Formula  Symmetry  Case  Method  Remark  Result
KO3W  Pn-3  -  r2SCAN  -  D_calc 6.35 g/cc; formation energy with respect to competing phases 77 meV per atom; crystal binding energy relative to isolated atoms 5.72 eV/atom
Al4O11Y4  P1  -  evGW0 from r2SCAN  -  Eg^dir (evGW₀) 3.94 eV
BaF6Os  R-3  -  r2SCAN  the magnetic order is undecided  maximum local magnetic moment 1.03 Bohr magnetons; magnetization 0.20 T; energetic preference for ferromagnetism over the lowest-lying alternative ordering 1 meV per magnetic atom
Au5Be10Rh7(0 0 1) slab  Amm2  -  r2SCAN  on the RhAu side of (001), with the saddle 0.67 eV below the gas  Ea(H2(g) dissociative adsorption, r2SCAN) 0 eV
Ni7Cu4Si  Pmmm  (120) surface  RPBE  -  Ead of H using RPBE -0.58 eV; OH adsorption energy (RPBE) 0.04 eV; E_ads(H) − E_ads(OH) (RPBE) -0.62 eV
Sc3Ni7B2  P63/mmc  (10-12) surface, no spin  PBEsol  -  surface energy per unit area 2.4 J m-2
CsLi3MgTe3  Cmme  -  r2SCAN+rVV10  -  volume 30 Å3/atom
Be2S24Zn23  P1  -  r2SCAN  -  enthalpy of formation -0.9 eV/atom
RbTmZrSe4  P-1  -  HSE06  4f levels left out  calculated smallest valence-to-conduction band separation at the same k-point 1.99 eV
Fe2SiTi  F-43m  -  r2SCAN  -  magnetic moment per atom 1.1 μB/atom
PbAu8In7Se16  P-4  -  HSEsol  -  calculated energy band gap 0.9 eV
S7Sr4W3  Fm-3m  -  r2SCAN  -  enthalpy of formation -1.5 eV/atom
Li12Cu10Te11  C2  -  r2SCAN+rVV10  -  static dielectric constant for point-charge screening 15.0
B4Bi3Br5(11-20) slab  R3  -  r2SCAN+rVV10  perhaps lowered by a distortion  surface energy per unit area 0.2 J m-2
LiCaGaAsS  R-3m  -  r2SCAN  -  D_calc 3.59 g/cc; formation energy with respect to competing phases 10 meV per atom; crystal binding energy relative to isolated atoms 3.79 eV/atom
ordered Cs0.5Rb0.5CdCl3(1 1 0) slab  Pmn21  -  r2SCAN+rVV10  -  surface energy per unit area 0.4 J m-2
Al2C3Hg4Nb4Ti2  R-3m  -  r2SCAN+rVV10  -  enthalpy of formation -0.5 eV/atom
MnSiTh(0 0 1) slab  P4/nmm  -  r2SCAN  -  r2SCAN molecular adsorption energy of CH4 -0.11 eV
Mg4Pd5Sb4  R3m  -  r2SCAN+rVV10  -  K0 100 GPa
BeHg3Se4  I-42m  -  HSE06 with spin-orbit coupling where it matters, averaged at 300 K, over all directions  -  ⟨mh*⟩ (HSE06) 0.60 mₑ
AsInSeZn(11-20) slab  R3m  -  band alignment in G0W0 (on r2SCAN's bands)  -  quasiparticle ionisation energy (IE) from G_0W_0 5.83 eV; E_vac − E_CBM (G0W0, most stable face) 4.67 eV
B4Ti3Tl2(0001) slab  R-3m  -  r2SCAN  -  surface energy per unit area 0.1 J m-2
BaLuHO2  Imma  -  r2SCAN  -  volume 16 Å3/atom
Mg2HfS4  Cmmm  -  HSE06  -  calculated energy band gap 2.4 eV
AsB2Fe5  I4/mcm  -  r2SCAN  the magnetic order is undecided  maximum local magnetic moment 2.66 Bohr magnetons; magnetization 0.00 T; absolute spin polarisation at the Fermi level 0.00 %; energetic preference for ferromagnetism over the lowest-lying alternative ordering -1 meV per magnetic atom
Al2BeCo3(2 0 3) slab  P4/mmm  no spin  r2SCAN  -  surface energy per unit area 2.9 J m-2
CuHfTi(11-23) slab  P63/mmc  -  r2SCAN  -  surface energy per unit area 1.9 J m-2
Sr29La2O32  I4/mmm  -  HSE06  -  calculated energy band gap 4.1 eV
Mo4O20Sc3Ta  P-1  -  r2SCAN+U  -  volume 16 Å3/atom
F2Ga2O4Si  Pnma  -  r2SCAN  -  volume 10 Å3/atom
AgNb2O6  Pbcn  -  r2SCAN  -  energetic preference for ferromagnetism over the lowest-lying alternative ordering -8 meV per magnetic atom
AlF7Ni  P21  -  r2SCAN+rVV10  -  D_calc 3.64 g/cc; formation energy with respect to competing phases 35 meV per atom; crystal binding energy relative to isolated atoms 4.25 eV/atom